Calculations on the band of the skeletal bend at CH bonded to two C and Hf (mixed with the bend of CH bonded to two C and Hf; skeletal bend at Hf bonded to five C, two N and O; the higher in wavenumber of 2 such; 2 modes per cell) at the reacting site after the step O-H* + HfCp(NMe2)3 → O-Hf(C5H5)(NMe2)2* + HNMe2 on α-cristobalite SiO₂(101) surface with 4.9 single silanol groups per nm² (1.6 nm² per periodic cell) with r2SCAN+rVV10 (remark: the product may have lower forms) yield a weight of the assigned motion in the band of 52 %.
Calculations on the reaction Ge-H* + Hf(NMe2)4 → Ge-Hf(NMe2)3* + HNMe2 (ligand exchange on a hydrogen-ended surface) on Ge(111) with each top-layer Ge atom bearing one H (in-plane supercell area 1.25 nm²) with transition-state theory on HSE06-D3(BJ)//r2SCAN+rVV10 (remark: not checked against measurements) yield a log10 of the rate constant in s⁻¹ from the adsorbed state at 100 °C of 6.8, a log10 of the rate constant in s⁻¹ from the adsorbed state at 200 °C of 7.9, a log10 of the rate constant in s⁻¹ from the adsorbed state at 300 °C of 8.6 and a log10 of the rate constant in s⁻¹ from the adsorbed state at 400 °C of 9.1.
With r2SCAN+rVV10, we obtain for the reaction O-H* + Hf(MeCp)2Me2 → O-Hf(MeCp)2Me* + CH4 (Hf(MeCp)2Me2 = dimethylbis(methylcyclopentadienyl)hafnium) on amorphous HfO2 with 6.7 OH per nm² (1.19 nm² cell) (remark: this method missed its lab check on barriers; a higher saddle may lie on the way; an approximate top, which may be no true saddle; crowded by its periodic images; one patch of a glass that a learned potential made) an ETS − EIS, with the adsorbed state as initial state (IS) of 0.90 eV.
With r2SCAN+rVV10 on rescaled rev-vdW-DF2 geometries, we obtain for aluminum incorporated at one Si lattice site 0.6 Å beneath the Si-terminated (111) surface of TiSi₂ (C54) (lattice constants ordered a < b < c) (remark: the same calculation in rev-vdW-DF2 missed its lab check on pure metals; the clean surface is partly reconstructed) a substitution energy of Al for Si relative to bulk Al and bulk Si of 0.41 eV and an energy change on moving the impurity to this site from an equivalent site 4.4 Å below the surface of 0.14 eV.
With rev-vdW-DF2, we obtain for Ru(CH3NC(CH3)NCH2)(Me-amd) adsorbed on Ru(10-11) (Me-amd: N,N'-dimethylacetamidinate) (remark: this method missed its lab check) a formation energy referenced to solid Ru and gas-phase CH₄, NH₃ and H₂ of 5.43 eV.
Calculations on a Zn atom (bonded to 4 O at 1.93 to 2.02 Å) in non-crystalline In–Ga–Zn oxide with [In]:[Ga]:[Zn] = 5:1:6 (pristine, quenched model 2) with DFT-r2SCAN (remark: such values missed their lab check; a learned potential made the glass) yield a zinc-67 quadrupolar coupling C_Q of 18.5 MHz and an EFG tensor asymmetry of 0.32.
With r2SCAN ΔSCF, we obtain for Ga on Zn's site in InGaZnO4 in P2/m (Ga and Zn ordered in rows, charge +1, atom: Ga with 5 O at 1.87 to 2.25 Å, part of the defect) (remark: such values missed their lab check, which had only other elements) a Ga 2p core-level shift (CLS) referenced to the ideal bulk crystal of 0.63 eV, an initial-state term of ΔEB(Ga 2p) (defective minus perfect crystal) of 0.63 eV and a final-state relaxation contribution to the Ga 2p BE shift from the perfect-lattice value of 0.00 eV.
With PBE0-D3(BJ)//ωB97X-D3(BJ), we obtain for the gas-phase dissociative electron attachment e⁻ + BCl2I → BCl2⁻ + I (remark: not checked against measurements) an Eth (thermochemical, 0 K) of 2.24 eV.
Calculations on amorphous In-Zn oxide (In:Zn = 5:1) (defect-free, quenched sample 2) with r2SCAN ΔSCF (remark: such values missed their lab check; a learned potential made the glass) yield a change in the mean O 1s − In 3d binding energy difference relative to crystalline In₂O₃ of -0.16 eV and a change in the mean O 1s − Zn 2p binding energy difference relative to crystalline ZnO of -0.41 eV.
Calculations on the reaction CH2CHC(O)CCHC* + O* → CHCHC(O)CCHC* + OH* on Mo(110) with rev-vdW-DF2 (remark: not checked against measurements) yield a reaction energy for separately adsorbed reactants and products of 0.57 eV.
Calculations on wurtzite GaN alloyed with La at 25% of the cation sites (stress-free, single Ga₃₆La₁₂N₄₈ special quasirandom structure, collective polarization reversal through the hexagonal-BN-like intermediate) with DFT-PBEsol (remark: the same calculation in r2SCAN+rVV10 missed its lab check; real films switch at far lower fields) yield an intrinsic coercive field from the maximum slope of the switching path, forward of 31.6 MV/cm and an ideal coercive field from the steepest point of the switching energy profile, backward of 30.7 MV/cm.
Calculations on an fcc Ir bicrystal boundary of asymmetric tilt type, 49.1° about [111], plane pair (0 1 1̄)/(4̄ 5 1̄) with DFT-PBEsol (remark: not checked against measurements) yield an EGB of 1.91 J m-2.
With transition-state theory on HSE06-D3(BJ)//r2SCAN+rVV10, we obtain for Mo(CO)6 adsorbed on a full inhibitor layer of trichloro(propyl)silane (bound by Si(nPr)Cl3 + H* → SiC3H7Cl2* + HCl; 2.7 per nm²) on a-Al₂O₃ with an OH site density of 7.2 sites/nm² (supercell area 1.11 nm², p_gas = 10 Pa) (remark: not checked against measurements; one patch of a glass that a learned potential made; the slab has a lower form; with estimated vibrations) a log10 of the equilibrium fractional coverage by the intact molecule at 250 °C, ignoring reactions of -5.8.
With ωB97M-V//ωB97X-D3(BJ), we obtain for the reactant complex of the gas-phase reaction Si(CH3)2(N(CH3)2)2 + SiF(OH)(OSiH3)2 → Si(CH3)2(N(CH3)2)(OSiF(OSiH3)2) + HN(CH3)2 (singlet; second reactant: a molecular model of a silanol beside a fluoride; surface modeled: silica) (remark: not checked against measurements) an enthalpy relative to the separated reactants at 298 K of -50.6 kJ/mol.
With r2SCAN+rVV10, we obtain for the reaction Si2H6(g) + H* → SiH3* + SiH4(g) (exchange with a surface group; the molecule's Si atom gives one of its own H atoms to the leaving group, and takes the surface's) at a surface Si atom that is rebonded to a step on Si(001)-(2×1):H with rebonded SB steps (in-plane supercell area 4.73 nm²) a ΔZPE‡ (transition state minus adsorbed state) of -0.05 eV, a ZPE(TS) − ZPE(separated reactants) of -0.01 eV, a zero-point vibrational energy (ZPVE) correction to the adsorption energy of the reactant before it reacts of 0.03 eV and a change in the reaction energy on including ZPE, for separated reactants going to separated products of -0.01 eV.
Calculations on an isolated pair of neutral Rh and Pb atoms (lowest electronic state found, head-on collision, by centre-of-mass energy) with scalar-relativistic MP2 (remark: not checked against measurements; lacks spin-orbit coupling, which matters here) yield a classical turning point at 30 eV of 1.517 Å, a classical turning point at 100 eV of 1.259 Å and a classical turning point at 300 eV of 1.005 Å.
Calculations on wurtzite Zn0.67Mg0.33O with La on 8.33% of the cation sites and compensating vacancies on 4.17% of the cation sites (stress-free, one quasi-random Zn26Mg16La4O48 cell) with r2SCAN+rVV10 yield an ECN of O of 3.7 and a mean bond length around O of 1.986 Å.
Calculations on a Sb atom occupying a C lattice site in 4H-SiC (4H, hex. C site, net charge +1, 1E+20 defects/cc, excl. free-carrier scattering) with r2SCAN + T-matrix and Boltzmann transport (remark: this method missed its lab check on dopants that give free carriers; the defect's scattering is probably a little low) yield a κL (⊥ c, 300 K) of 152 W/(m·K) and a lattice contribution to the thermal conductivity in the c direction at 300 K of 135 W/(m·K).
With DFT-r2SCAN, we obtain for a Si atom occupying an Al lattice site in tetragonal TiAlN₂ in I4₁/amd, tetragonal (atomically ordered alloy) a Bader charge on Si of 3.10 e, a local magnetic moment on Si of 0.0 μB, a relaxation volume of -1.0 Å³ and a minimum Si-N distance of 1.89 Å.
With HSE06 on r2SCAN+rVV10 geometries, we obtain for anatase TiO2 with 2 La for Ti and 1 W for Ti in 8 formula units (lowest arrangement found, stress-free, space group P1) (remark: not checked against measurements; the anatase cell is probably only metastable; the anatase cell is partly reconstructed) a calculated band gap of 4.00 eV.
With r2SCAN-D4//ωB97X-D3(BJ), we obtain for the reactant complex of the gas-phase abstraction TiBr4 + H → TiBr3 + HBr (doublet) (remark: not checked against measurements) an enthalpy relative to the separated reactants at 298 K of -2.3 kJ/mol.
With PBEsol + Landauer transport, we obtain for two CsCl-type RhAl(110) electrodes joined by 8 C atoms per nm² (bottom-up layer sequence, 0° between close-packed rows) (remark: the same calculation in r2SCAN missed its lab check on sharp joins of pure metals; an idealized interface) an area-specific resistance of 1.88 fΩ m², a mean probability of electron backscattering at the interface of 44.1 % and a Landauer–Büttiker conductance per unit area of 0.2352 ×10¹⁵ S/m².
With rev-vdW-DF2//r2SCAN+rVV10, we obtain for the reaction MgBr* + F* + HBr(g) → MgBr2* + HF(g) at a top Mg atom (originally bonded to 5 F) on MgF₂ (110) surface (1.58 nm² slab cell) (remark: not checked against measurements; a state may be metastable) a ligand uptake energy (negative = exothermic) of 0.42 eV.
With ωB97X-D3(BJ), we obtain for gaseous GaMe(tBu) (name: (tert-butyl)(methyl)gallium) a center-to-ligand d_min(Ga–C) of 1.998 Å, a longest Ga–C distance from the central atom to a ligand of 2.031 Å and a θ(C–Ga–C) of 116 degrees.
With G₀W₀@r2SCAN + r2SCAN+rVV10 relaxation energies, we obtain for Si on S's site in 3R-MoS2 in R3m (on the 3a site with 3 Mo neighbours at a mean 2.40 Å) (remark: a lower state may be missing; not converged with the cell's size; not checked against measurements) a (2-/-) double acceptor level above the valence band of 1.10 eV.
With DFT-r2SCAN, we obtain for Si at the coincidence interface of Ir(111) with Ti-terminated TiN(111) (one solute atom per 1.02 nm², matched at 16:13 surface cells, rotated by 13.9°, TiN strained by 0.8% and 0.8%) (remark: not checked against measurements; an idealized interface, with no sites tried inside the TiN; the conductor would break within itself first) an E_seg,FS (solute, bulk Ir substitutional site to TiN fracture surface, negative if bound) of 0.06 eV.
Calculations on the gas-phase dissociation CrO2(NH2)2 → CrO(NH2)2 + O with r2SCAN-D4//ωB97X-D3(BJ) (remark: not checked against measurements; the double hybrid and the other functionals disagree; a structure keeps a stray imaginary mode) yield a 0 K bond dissociation energy of 5.44 eV.
With HSE06 on r2SCAN+rVV10 geometries, we obtain for an α-In2Se3-type monolayer of Ga2Se3 (at +2% biaxial strain, in a form with sixfold metals and the middle anion centred (AbCaB), on the polar form's lattice) (remark: not checked against measurements) an energy relative to the polar phase of 611.65 meV per 5-atom cell.
With DFT-r2SCAN, we obtain for wurtzite ZnO with Si on 4.17% of the cation sites and compensating vacancies on 4.17% of the cation sites (stress-free, one quasi-random Zn44Si2O48 cell) (remark: not checked against measurements) a stiffened longitudinal acoustic velocity along c of 6.23 km s⁻¹.
Calculations on a C atom occupying an O lattice site in beta-Ga₂O₃ in C2/m, monoclinic (charge -2, on the O site with 4 Ga at 1.87 to 2.07 Å, atom: Ga with 1 C at 1.92 Å and 5 O at 1.97 to 2.32 Å, 1.9 Å from the defect) with r2SCAN ΔSCF (remark: such values missed their lab check, which had only other elements) yield a Ga 2p binding energy shift with respect to the corresponding site in the pristine bulk of -1.56 eV, a Ga 2p binding energy minus its site-averaged value in the defect-free lattice of -1.61 eV, an initial-state component of the gallium 2p XPS chemical shift, referenced to the same crystallographic site in the defect-free host of -1.24 eV and a final-state contribution to the Ga 2p core-level shift relative to the same site in the perfect crystal of -0.32 eV.
With r2SCAN+rVV10, we obtain for a hexagonal wurtzite Al₀.₆₇Sc₀.₃₃N(0001) slab between the Hf-terminated (111) surfaces of two HfN electrodes shorted together (8-cation-plane alloy film, zigzag-chain minority-cation order, HfN (rock salt) strained to match, abrupt contacts, single-domain state, planes indexed from the contact P points away from) (remark: not checked against measurements) a mean cation Bader charge q_Bader in cation plane 1 of 2.19 e, a mean cation Bader charge q_Bader in cation plane 2 of 2.22 e, a mean cation Bader charge q_Bader in cation plane 3 of 2.23 e, a mean cation Bader charge q_Bader in cation plane 4 of 2.23 e, a mean cation Bader charge q_Bader in cation plane 5 of 2.23 e and a mean cation Bader charge q_Bader in cation plane 6 of 2.23 e.
Calculations on the gas-phase dissociative ionization e⁻ + Mo(NtBu)H → MoH + NtBu⁺ (rearranged) + 2 e⁻ with PBE0-D3(BJ)//ωB97X-D3(BJ) (remark: not checked against measurements) yield an Eth (thermochemical, 0 K) of 9.81 eV.